Formula & Space group & Theory & Result \\
\hline
Rb₂Te₂O₇ & Pbam & r2SCAN & density-of-states mass of conduction electrons 0.54 m_0; effective conduction band density of states (300 K) 9.9e+18 per cm³; energy separation to the next conduction band 0.22 eV; effective mass (holes) 2.7 m_0; DOS effective mass m*_DOS (holes) 5.4 m_0; effective density of states in the valence band at 300 K 3.1e+20 per cm³ \\
C8H22Al2F2N2O8P2 & P-1 & r2SCAN+rVV10 & density-of-states mass of conduction electrons 1.1 m_0; effective conduction band density of states (300 K) 3e+19 per cm³; energy separation to the next conduction band 0.86 eV; effective mass (holes) 20 m_0; DOS effective mass m*_DOS (holes) 12 m_0; effective density of states in the valence band at 300 K 9.9e+20 per cm³ \\
RbTlH₂Cl₄ & I422 & r2SCAN+rVV10 & density-of-states mass of conduction electrons 1.1 m_0; effective conduction band density of states (300 K) 2.8e+19 per cm³; energy separation to the next conduction band 0.81 eV; effective mass (holes) 0.82 m_0; DOS effective mass m*_DOS (holes) 0.81 m_0; effective density of states in the valence band at 300 K 1.8e+19 per cm³ \\
FrRa₂Ni₂F₉ & R3m & r2SCAN+U & density-of-states mass of conduction electrons 14 m_0; effective conduction band density of states (300 K) 1.3e+21 per cm³; separation between the lowest conduction band and the next one of the same spin 0.04 eV; energy separation to the opposite-spin conduction band minimum 0.02 eV; effective mass (holes) 7.3 m_0; DOS effective mass m*_DOS (holes) 6.0 m_0 \\